First-principles data

According to ωB97X-D3(BJ), gaseous SnMe3(O2CH)⁺ (doublet, cation of: (formato)trimethyltin) has a vibrational zero-point energy of 3.566 eV.